First-principles data

Task: estimate the PBEsol+D3(BJ) result for the (112̄0) face of Na₃LaCl₆ (R3̄) (10.5 Å thin film).
Answer: ionization energy 6.59 eV

Task: estimate the r²SCAN+D3(BJ) result for the (001) face of β-RbSiH₃ (13.2 Å thin film).
Answer: ionization energy 4.46 eV

Task: estimate the r²SCAN+D3(BJ)-ATM result for the (10-11) surface of ilmenite-type ZnTiO3 (R-3) (16.7 Å film).
Answer: ionization energy 6.94 eV

Task: estimate the vdW-DF-cx result for a Ni substitutional on Co in a sheet of AuCoF₆ (substitution level 1/4).
Answer: ionization energy 7.82 eV

Q: What does HISS give for the (010) surface of ScBi2S4Cl (C2/m) (5.9 Å film)?
A: The ionization energy is 6.48 eV.

Task: estimate the PBEsol result for the (010) face of CsSnFBr₂ (P2₁/m) (6.6 Å thin film) (remark: doubtful: the cells may differ in a second way, such as a distortion that only some of them made, so their differences needn't come from the stated change).
Answer: ionization energy 5.78 eV

Task: estimate the HSE06 result for the (100) surface of Rb2TiCl4Br2 (I4/mmm) (7.1 Å film).
Answer: ionization energy 7.59 eV

Task: estimate the vdW-DF-cx result for the (010) face of KTlCdSnTe₄ (I222) (16.8 Å thin film).
Answer: ionization energy 5.59 eV

Q: What does LDA give for the (010) face of Cs₂Al₂P₂S (C2/m) (9.9 Å thin film)?
A: The ionization energy is 3.69 eV.

Task: estimate the BLYP result for the (100) face of SrSn₂Te₃ (Immm) (9.1 Å thin film).
Answer: ionization energy 3.97 eV

Q: What does HSE12s+SOC give for the (100) face of FrLiPo (P4/nmm) (15.4 Å thin film)?
A: The ionization energy is 3.43 eV.

Task: estimate the GAM result for the (010) face of GaAl₄PAs₄ (Cm) (6.0 Å thin film).
Answer: ionization energy 5.20 eV

Q: What does LDA give for the (112̄0) face of TiSi₂C₃ (P3m1) (6.3 Å thin film)?
A: The ionization energy is 4.64 eV.

Q: What does rev-vdW-DF2 give for the (101) face of Rb₂PdBr₄Cl₂ (I4/mmm) (11.8 Å thin film)?
A: The ionization energy is 6.21 eV.

Task: estimate the r²SCAN result for the (100) surface of Cd2Zn3S2Se3 (Imm2) (8.0 Å film).
Answer: ionization energy 5.96 eV

Q: What does HSE12s give for the (112̄0) face of CdHgS₂ (P3m1) (8.3 Å thin film)?
A: The ionization energy is 6.48 eV.

Q: What does vdW-DF3-opt1 give for the (010) surface of CoPS (P21/c) (13.4 Å film)?
A: The ionization energy is 5.15 eV.

Task: estimate the r²SCAN+rVV10 result for the (112̄0) face of YScCu₂O₄ (P3̄m1) (8.4 Å thin film).
Answer: ionization energy 3.99 eV

Q: What does LDA give for a neutral Se-on-Te antisite (3-fold site) in a sheet of Te2Se (48-atom cell) (remark: doubtful)?
A: The ionization energy is 5.93 eV.

Task: estimate the PBEsol result for the (11-20) surface of InAl3BAs5 (R3m) (3.9 Å film).
Answer: ionization energy 5.34 eV

Q: What does PBEsol give for the (101) face of Ge₂Si (I4₁/amd) (H-terminated 11.6 Å slab)?
A: The ionization energy is 4.42 eV.

Q: What does r²SCAN give for the (010) face of Cs₂SrZn₂S₄ (C2/m) (6.1 Å thin film)?
A: The ionization energy is 3.62 eV.

Q: What does MS2 give for a nanosheet of ThNI (P4/nmm) (thickness 1 layer)?
A: The ionization energy is 6.10 eV.

Task: estimate the LDA result for a nanosheet of BiSbTe₃ (Pmn2₁) (thickness 1 layer).
Answer: ionization energy 5.03 eV

Task: estimate the LDA result for the (001) face of AgBO₂ (C2/c) (9.5 Å thin film).
Answer: ionization energy 6.67 eV

Task: estimate the HSE12s+SOC result for a sheet of CuAsSe2 (Pnma) (2 layers).
Answer: ionization energy 5.06 eV

Task: estimate the HSE06 result for the (010) surface of Fe2Nb2O7 (C2/m) (12.1 Å film) (remark: doubtful: this k-mesh is coarse for a metal).
Answer: ionization energy 5.93 eV

Task: estimate the r²SCAN result for the (100) surface of Pb4SnSSe4 (C2/m) (12.3 Å film).
Answer: ionization energy 4.81 eV

Task: estimate the HSE06 result for the (100) face of TiNbO₄ (Pmma) (3.9 Å thin film).
Answer: ionization energy 3.97 eV

Task: estimate the MVS result for the (010) face of alpha-OsP₄ (P2₁/c) (14.0 Å thin film).
Answer: ionization energy 5.85 eV

Task: estimate the LDA result for a nanosheet of ZrSn₂Se₆ (R3̄) (thickness 1 layer).
Answer: ionization energy 6.19 eV

Q: What does rMS-RPBEl give for a sheet of NiRe2O8 (P-3m1) (2 layers)?
A: The ionization energy is 7.87 eV.